{"compound": "Pd2Au3Ag", "space_group": "C2/m", "method": "EAM (force field)", "volume [Å³ per atom]": 16.1}